Computed values

amorphous In₂O₃, O atom (bonded to 4 In; 3.27 Å from the defect) at interstitial H (charge -1; as a hydroxyl; nearest metals In at 2.6 Å, In at 2.7 Å, In at 2.7 Å, In at 2.9 Å and In at 3.5 Å) | r2SCAN (remark: not checked against measurements; a learned potential made the glass; it may ionize in a larger cell; metals trap two of the electrons, and in HSE06 such forms are almost never as stable as charge +1; includes a lasting rearrangement of the glass; without the cell's charged background, about 0.2 eV higher per unit of positive charge; with the core hole its sign may differ) | O 1s BE shift (initial state only) vs. mean O BE of the defect-free film -0.07 eV | ΔEB(O 1s, initial state) with respect to the same site in the defect-free cell 0.05 eV
4H-silicon carbide, silicon-site vacancy adjacent to a germanium dopant on a silicon site, both defect sites at hexagonal (h) Si positions, net magnetization 2 μB in charge state 0 and 3 μB in charge state -1, with charge state 0 in a metastable structure | r2SCAN (remark: the same atoms are lower as another defect; may be a broken-symmetry spin state; the pair isn't bound at some charges; such values missed their lab check) | Franck–Condon energy EFC in final charge state 0, from the ground-state geometry of initial charge state -1 0.22 eV | HR factor, q = 0, starting at the q = -1 geometry 3.1 | effective vibrational quantum ħΩ at charge 0 along the generalized coordinate Q between charge states 0 and -1 54 meV | Franck–Condon energy EFC in final charge state -1, from the ground-state geometry of initial charge state 0 0.22 eV | HR factor, q = -1, starting at the q = 0 geometry 3.1 | effective vibrational quantum ħΩ at charge -1 along the generalized coordinate Q between charge states 0 and -1 54 meV
Si-terminated bare CoSi₂(111) surface (outermost trilayer Si-Co-Si), O atom (in O3Ru; bonded to Ru, and to Si of the surface; O-Ru 2.10 Å, O-surface Si 1.58 Å) of reacted RuO4 (split into O3Ru (on Co and Si) and O (on Co and Si)), 0.91 nm⁻² coverage | RPBE ΔSCF on r2SCAN+rVV10 geometries (remark: its lab check passed, but had no case like this; other products may be lower) | O 1s binding energy (referenced to the Fermi level, calibrated to one measured line) 528.98 eV
an extra Pt atom in organosilicate glass (SiCOH) with CH2 as a quarter of its bridges, charge 0, mean over cells' lowest sites | r2SCAN+rVV10 on r2SCAN geometries (remark: not checked against measurements; the glass is a bond-switching model) | formation energy in the Pt-rich limit (bulk Pt reference) 2.33 eV | solution energy relative to a free Pt atom -3.78 eV
CuAlP₂S₆ (monolayer, CuInP₂S₆-type), whole-cell coherent switching, frozen lattice | r2SCAN (remark: not checked against measurements) | polarisation switching barrier 213.83 meV per 10-atom cell
8-formula-unit SrZrO₃ perovskite supercell with 1 Zn substituted for Zr and 2 La for Sr, lowest-energy configuration found, zero stress, space group P1 | HSE06 on r2SCAN+rVV10 geometries (remark: not checked against measurements) | theoretical bandgap energy 4.68 eV
clean Mo(110), band of the antisymmetric C-H stretch of CH2 bonded to C and Ru (2 modes per cell) at the reacting site after the step Ru(dmbd)(CO)3 → Ru(dmbd)(CO)2* + CO* (dmbd = 2,3-dimethylbutadiene), simulation cell of 1.1 nm² | r2SCAN+rVV10 (remark: not checked against measurements; the product may have lower forms) | IR intensity per cell with the field normal to the surface 0.9 km/mol
a-SiO₂ surface at a free OH coverage of 1.4 per nm², one impact of a neutral 50 eV Ar atom, polar angle 30° from the surface normal, flight line 1.65 Å from O 0.6 Å down from the top and 1.90 Å from Si 1.2 Å down from the top, slab temperature 0 K | PBEsol on r2SCAN geometries (remark: not checked against measurements; one trajectory, not a mean; a learned potential made the glass) | E_final − E_initial (relaxed slab + outgoing species at rest vs. untouched slab + free projectile) 4.58 eV
fluorinated anatase TiO₂(101) surface bearing 10.3 F per nm², top Ti atom (originally bonded to 4 O and 2 F) carrying 1 H (the surface has 1 F fewer), cell area 1.16 nm² | r2SCAN+rVV10 (remark: a state may be metastable) | Bader charge of the Ti atom 2.35 e | outward relaxation of the Ti atom -0.08 Å | minimum bond length of the Ti atom to the surface 1.94 Å | number of bonds still linking the Ti atom to the surface 4
amorphous Si₂N₂O whose surface holds 1.7 NH₂, 3.4 OH and 3.4 NH per nm², following adsorption of 6.8 HF per nm², cell area 1.18 nm² | r2SCAN+rVV10 (remark: a rebuilt layer, which a real surface needn't reach; one patch of a glass that a learned potential made; the starting surface has a lower form) | average Bader charge before modification on lifted surface Si bonded to 2 added F 3.22 e | mean q_Bader(Si) after modification, lifted surface Si bonded to 2 added F atoms 3.35 e
cubic Sc2O3 [Ia-3], interstitial As, in the lowest form on its migration path | PBEsol (remark: not checked against measurements) | lowest principal elastic dipole moment at charge -1 and EF = Ev (positive sign: defect expands the lattice) 15.6 eV | middle eigenvalue of the elastic dipole tensor, charge state -1, EF at the valence band maximum (positive for lattice expansion) 18.8 eV | maximum principal elastic dipole, charge -1, EF − E_VBM = 0 (positive for expansion) 30.9 eV
isolated Pb adatom on Cl-covered Si(111) (Cl bound 1:1 to the top-layer Si atoms) | r2SCAN+rVV10 (remark: this method missed its lab check on metal adatoms) | adsorption energy relative to the free atom (negative = bound) -0.908 eV
bare α-Al2O3(0001), band of the antisymmetric N-C stretch of CH3 bonded to N (one mode per cell) at the reacting site after the step SiMe3(NMe2) → SiMe3* + NMe2*, 1.4 nm² cell | PBEsol (remark: other bonds also changed, which the equation doesn't show; the product may have lower forms) | avg. bond length (stretching bonds) 1.441 Å
first transition state for Ti–O bond cleavage in Ti(OH)₂F-OTi(OH)₃ (TiO₂ cluster model) by H₃PO₄ in water, 3 further explicit waters, etchant at 1 mol/L, a path on which the metal first binds the new group; at this point: Ti-O forms | B3LYP-D4/C-PCM | magnitude of the imaginary frequency ν‡ 71 cm⁻¹
Ti(NMe2)4 adsorbed on Ge(100)-(2×1), with one OH and one H on each dimer, and every OH on the same side of the row, molecular adsorption, coverage 0.78 nm⁻² | r2SCAN+rVV10 (remark: not checked against measurements; at best metastable, as a reacted form is lower in r2SCAN+rVV10) | E_ads (negative for stable adsorption) -1.03 eV
interstitial Ge in amorphous La₂O₃, charge +2, Fermi level at the gap centre, ⟨lowest-energy site⟩ averaged over the simulation cells | r2SCAN (remark: not checked against measurements; a learned potential made the glass; the glass settled further in some cells) | formation energy in the Ge-rich limit (bulk Ge reference) -0.65 eV | solution energy relative to a free Ge atom -4.53 eV
product complex of the gas-phase abstraction Rh(cod)Cp + F → Rh(cyclo[CH2CH2CHCHCH2CHCHCH])Cp + HF, doublet; cod: 1,5-cyclooctadiene | ωB97X-D3(BJ) | entropy minus the summed entropies of the isolated reactants, all at 1 bar and 298 K -102.0 J/(mol K) | total Hirshfeld charge of the reactant 1 fragment 0.23 e | net unpaired spin population on the atoms from the first reactant 1.00
Ga-Zn-O in the amorphous phase (Ga:Zn at. ratio 1:5), O atom (bonded to 4 Zn; 1.51 Å from the defect) at an O vacancy holding one H (charge +1; as H on metal; the missing O was bonded to 1 Ga and 3 Zn; nearest metals Zn at 1.9 Å, Ga at 2.0 Å, Zn at 2.0 Å, Zn at 2.4 Å and Zn at 3.1 Å) | HSE06 on r2SCAN geometries (remark: such values missed their lab check; a learned potential made the glass) | ¹⁷O QCC (C_Q) -2.36 MHz
(Be, Ti)-codoped GaN in the rocksalt structure (4.17% and 4.17% of cation sites, respectively), unstressed, disorder represented by a single Ga₄₄Be₂Ti₂N₄₈ quasirandom cell | r2SCAN+rVV10 | average effective coordination number of Ga 5.9 | mean bond distance of Ga to its bonded neighbours 2.101 Å | average effective coordination number of Ti 5.6 | mean bond distance of Ti to its bonded neighbours 2.071 Å | average effective coordination number of Be 3.0 | mean bond distance of Be to its bonded neighbours 1.718 Å
interstitially dissolved S in the subsurface region of RuAl(110) terminated by Al and Ru, energetically most favourable site 2.15–4.3 Å into the slab, at 1.3 S atoms per square nanometre | r2SCAN+rVV10 on rescaled rev-vdW-DF2 geometries (remark: the same calculation in rev-vdW-DF2 missed its lab check on pure metals; the slab may have a lower magnetic state; metastable, as a structure with a displaced host atom lies lower) | energy of absorption of sulfur with respect to gaseous H₂S minus H₂ (negative when exothermic) 2.45 eV | energy relative to adsorbed S 4.73 eV
H interstitial in 4:1:1 (In:Ga:Zn) amorphous In-Ga-Zn oxide, Δμ = 0 relative to ½H₂, EF = CBM, sample 7 with 174 atoms | HSE06 (relaxed in HSE06) (remark: a learned potential made the glass; the activation energy is too high, to judge by measurements; corrected for the glass's own relaxation) | formation plus migration energy for long-range diffusion, from the lowest-energy site, charge state +1 -0.27 eV
gas-phase ligand exchange B(CH3)3 + Si(CH3)3(N(CH3)2) → B(CH3)2(N(CH3)2) + Si(CH3)4 | ωB97M-V//ωB97X-D3(BJ) (remark: not checked against measurements) | ΔH‡ (298 K, singlet path, vs. separated reactants) 134.2 kJ/mol
homogeneous gas-phase protolytic reaction between BBr₃ and (CH₃)₃CNH₂ producing BBr₂NHC(CH₃)₃ and HBr | ωB97M-V//ωB97X-D3(BJ) (remark: this method missed its lab check on activation energies) | ΔH‡ (298 K, singlet path, vs. separated reactants) -18.5 kJ/mol
diffusion of Be along the fcc Rh Σ5 (210)[001] symmetric tilt GB | RPBE (remark: the same calculation in r2SCAN missed its lab check) | ΔE_sub of Be relative to the most stable Be state there 0.61 eV | interstitial or interstitialcy Be defect energy, with the most stable Be state there as zero 0.00 eV
amorphous HfO2 with 6.7 OH per nm², etch step *Hf + *OH + HF(g) + HF(g) → *Hf-F + HF(g) + H2O(g) (HF turning OH into H2O, with a second HF as the proton's relay), 1.19 nm² cell | ωB97M-V//r2SCAN+rVV10 (remark: not checked against measurements; a better way to the gas may need less; no saddle was found; one patch of a glass that a learned potential made; the barrier from the intact adsorbed state is unknown) | overall barrier including desorption (largest rise from any state to a later one) 1.96 eV
γ-InSe:Zn (R3m) with 2% of In replaced by Zn (3.4 × 10^20 cm^-3), bulk layered host, neutral dopants in periodic supercell geometry at the site neighboring 3 Se and 1 In (bottom half of the layer in z), lattice held at undoped r2SCAN+rVV10 values, site sym. 3m, w/o SOC | r2SCAN on r2SCAN+rVV10 geometries (remark: not checked against measurements; another form is close in energy, and other methods may prefer it) | shift of the valence band maximum on doping, referenced to the host atomic cores 0.069 eV | spectral weight retained by the valence band edge 95 % | Zn character at the top of the valence band 1.4 % | energy shift of the bottom of the conduction band on doping, with the cores of the host atoms lined up 0.033 eV | fraction of spectral weight preserved at the conduction band edge 99 % | Zn character of the CBM 0.4 %
In-Zn-O in the amorphous phase (In:Zn at. ratio 1:2), O atom (bonded to 2 In and 2 Zn at 1.96 to 2.25 Å), sample 5, generated by quenching, no defect introduced | r2SCAN (remark: such values missed their lab check; a learned potential made the glass) | ¹⁷O QCC (C_Q) -3.58 MHz | electric-field-gradient (EFG) asymmetry η 0.57
clean Ti(0001), ordered monolayer of the amine C18H39N (R-NH2 → RNH2*, R = octadecyl), surface density 3.85 molecules per nm², 2 in each cell | rev-vdW-DF2 (remark: this kind of calculation missed its lab check; r2SCAN+rVV10's magnetism here may be an artefact; without spin, though the layer may be magnetic) | ML thickness (top atom of uncoated substrate to top atom of film, leaving out H) 17.6 Å
polar orthorhombic (Pca21) ZrO2 with Nd on 6.25% of the cation sites and compensating vacancies on 1.56% of the O sites, (001) film at -2% biaxial strain, one quasi-random Zr30Nd2O63 cell, single domain, axis 1 the long one and 3 along the polarization as counted from fluorite | r2SCAN+rVV10 (remark: not checked against measurements) | piezoelectric charge constant d33,f of a clamped film, perpendicular to the film plane -3.53 pm/V
amorphous In-Ga-Zn oxide (In:Ga:Zn = 1:1:2), H atom (neighbours Zn at 1.61 Å (which has 3 O), Ga at 1.76 Å (4 O); nearest O at 2.36 and 2.46 Å) at interstitial H (charge -1; as H on metal; nearest metals Zn at 1.6 Å, Ga at 1.8 Å, Zn at 2.9 Å, Ga at 3.0 Å and Ga at 3.3 Å) | LAK on r2SCAN geometries (remark: such values missed their lab check, which had only other elements; a learned potential made the glass; usually not the lowest form at this charge; includes a lasting rearrangement of the glass) | nuclear quadrupole coupling constant C_Q of ²H 0.089 MHz | electric-field-gradient (EFG) asymmetry η 0.13
the reaction Ni(CH2CHCH2)2* → Ni(CH2CHCH2)* + CH2CHCH2* on Al/Ni-terminated NiAl(110) precovered with 22.4 Ni per nm², 0.94 nm² cell | RPBE//rev-vdW-DF2 (remark: the surface itself rearranges; the layer rearranges into a higher form than its reference, and a lower one may exist; an adsorbed state may be short-lived; the barrier may be too high, as the path starts above the reactants' lowest state; the saddle has no imaginary mode on a rigid slab; the saddle is mainly another motion than the bond's breaking) | activation energy from the adsorbed reactant 0.52 eV
clean Ta-terminated θ-TaN(0001) surface with an adsorbed Nb_2 cluster, lowest-energy geometry found, no chemical reaction with the support | PBEsol (remark: the same calculation in r2SCAN+rVV10 missed its lab check) | −E_form per atom of the adsorbed cluster, relative to isolated adatoms (positive = stable) 0.58 eV | energy cost of splitting off one atom as an isolated adatom 1.15 eV | energy per atom relative to the bulk metal 0.53 eV